Calculated properties

With HSE06, we obtain for Sr₂CuO₂Cl in #166 a computed smallest direct band-gap energy Eg,dir of 4.28 eV and a computed Eg^SOC of 4.15 eV. With r2SCAN, we obtain for Pd₃Zn in #139 a bulk modulus B0 of 170 GPa. With G0W0 with the Bethe-Salpeter equation (from r²SCAN), we obtain for BaSrZr2O6 in P4/mmm (remark: estimated for the indirect exciton, with the direct one at 5.37 eV) a computed Eg^opt (G0W0+BSE) of 5.02 eV. Calculations on O vacancy in Y3InO6 in R-3 with the study of a defect in DD-RSH-CAM (with r²SCAN's lattice and size correction) yield a deepest defect level from the nearest band edge (DD-RSH-CAM) of 2.70 eV and a donor ionization energy of the anion vacancy relative to the conduction band edge from DD-RSH-CAM of 2.42 eV. With r2SCAN, we obtain for an O interstitial defect in ZrMoN in #129 a single-atom oxygen binding energy in the host of 1.82 eV, a ΔV on adding one O atom of 5.5 Å³ and an O-induced change in net cell magnetic moment (one atom added) of 0.00 Bohr magnetons. With r2SCAN, we obtain for antiperovskite Co₃GaN a density of 8.39 g/cm³, a decomposition energy (negative if stable) of 180 meV atom⁻¹, an energy of cohesion of 4.44 eV per atom and a density of states at the Fermi energy of 0.34 per eV per atom. In experiments on MgSe (rocksalt, Fm-3m), the formation enthalpy is -272.3 kJ/mol (298 K). With r2SCAN, we obtain for B4 MgSe a heat of formation of -1.48 eV per atom. Calculations on the (101̄1) surface plane of AlB2-type TaB₂ with PBEsol yield a specific surface energy of 1.86 J/m^2. Calculations on the (221) surface plane of Ho₂CdGe₂ in #127 with r2SCAN yield a specific surface energy of 1.23 J/m^2. Calculations on an Ag interstitial defect in wurtzite AlN with r2SCAN (remark: may include the filling of a band, with the framework broken) yield a single-atom silver binding energy in the host of -9.42 eV. Calculations on GdCo₃GaB in #191 with r2SCAN yield a site magnetic moment (max.) of 7.21 Bohr magnetons, a Js of 0.84 T and an absolute spin polarisation at the Fermi level of 36 %. Calculations on the (103) surface plane of MgIn₂Te₄ in #82 with r²SCAN+rVV10 yield a specific surface energy of 0.52 J/m^2. Calculations on the (0001) surface plane of NaLuS₂ in #166 with r²SCAN+rVV10 yield an E_vac − E_VBM (semilocal DFT) of 3.09 eV and a depth of the conduction band minimum below the vacuum level in semilocal DFT of 0.49 eV. With r2SCAN, we obtain for Bi4Cu4W7O29(SO3) in P1 a heat of formation of -1.77 eV per atom. Calculations on a H interstitial defect in MgHg₂CdTe₄ in #121 with the study of a defect in HSE06 (with r²SCAN+rVV10's lattice and size correction) yield a HSE06 defect formation energy of interstitial hydrogen in the +1 charge state (Fermi level at the VBM, H₂ gas reservoir) of 0.82 eV. Calculations on the (110) surface plane of Ti₄CrBi₂ in #140 (non-spin-polarized) with r2SCAN yield a specific surface energy of 0.97 J/m^2. With r2SCAN, we obtain for a neutral S vacancy in K₂PdS₂ in #71 a total magnetic moment difference (cell with one vacancy minus perfect cell) of 0.00 Bohr magnetons. Calculations on the (012̄) surface plane of C₄P₂F₁₂ in #2 with r²SCAN+rVV10 yield a specific surface energy of 0.11 J/m^2. Calculations on AgZn₂GaSe₄ in #121 with an optimally tuned hybrid (PBE-based) yield a tuned short-range Hartree–Fock exchange fraction of 32.7 % and a spread Ω of the Wannier function used in the optimal tuning of 2.47 Å². Calculations on an As interstitial defect in CsK₂Au₃Sb₂ in #166 with the study of a defect (r²SCAN+rVV10, against HSE06's band edges, with one trapped carrier's self-interaction removed) yield a defect formation enthalpy at mid-gap EF under the growth conditions most favourable to the defect of 1.80 eV and an interstitial E_f at EF = Eg/2 (elemental chemical potential) of 1.63 eV. With r²SCAN with spin-orbit coupling, by independent particles and with the shift to HSE06's gap, at 589 nm, we obtain for double perovskite Ba₂YBiO₆ (gap: HSE06, wavelength: 589, thickness: 500) a real part of the refractive index at 589 nm including spin-orbit effects (provided the direct gap exceeds the photon energy) of 2.05 and a refractive-index anisotropy Δn at 589 nm (when below the direct energy gap, including spin-orbit effects) of 0.000. Calculations on Ti4N3 in R-3m with r²SCAN+rVV10 yield an elongation of the equilibrium crystal shape of 1.03, a flatness of the equilibrium crystal shape of 1, a relative area of the most exposed facet family in the Wulff construction of 85 %, an average surface energy of the equilibrium crystal shape of 2.063 J/m^2, a nanoparticle formation energy (size 5 nm) of -1.619 eV per atom and a particle sphericity from the Wulff construction of 0.83. With a fit to the RPA's screening (on r²SCAN's bands), we obtain for Mg₂Cd₃TeS₄ in #119 a range-separation parameter of 1.19 Å⁻¹. Calculations on CaSiTeO₆ in #149 with r²SCANh yield a magnetic moment per atom of 0.00 μB per atom.